First-principles data

We ran r²SCAN on MgHfO3 (space group R3c) and found that its calculated band gap is 6.0 eV. We ran DFT-LDA on ZrTaC2 (space group P4/mmm, No. 123) (remark: doubtful: it includes the strain energy of another functional's geometry) and found that its energy of formation is -0.8 eV/atom. We ran rev-vdW-DF2 on ordered W0.5Mo0.5O3 (space group Amm2, No. 38) and found that its lattice constant a is 3.763 Å, its lattice constant b is 3.778 Å, its lattice constant c is 14.32 Å, its density is 6.128 g/cm³, its mean distance to the nearest neighbour is 1.812 Å and its mean spacing of the layers is 7.162 Å. We ran GGA-PBEsol on Zr substituting for Nb in HfNb2CN2 (space group P-3m1) (12.5% Zr) and found that its density of states within about 0.4 eV of the Fermi level is 0.335 states/eV per atom.